* Pb₂Au₅Ca (space group Immm, #71): DFT-HSE06 calculated band gap 0.0 eV
* WAg₄O₅ (space group I4/m, #87): DFT-r2SCAN calculated band gap 0.0 eV
* SnTe₂ (space group R-3m, #166), 2 GPa: rev-vdW-DF2 calculated band gap 0.0 eV
* Co₂Ta (space group Fd-3m, #227), uniaxially strained by -4.5% along [111]: DFT-HSE06 calculated band gap 0.0 eV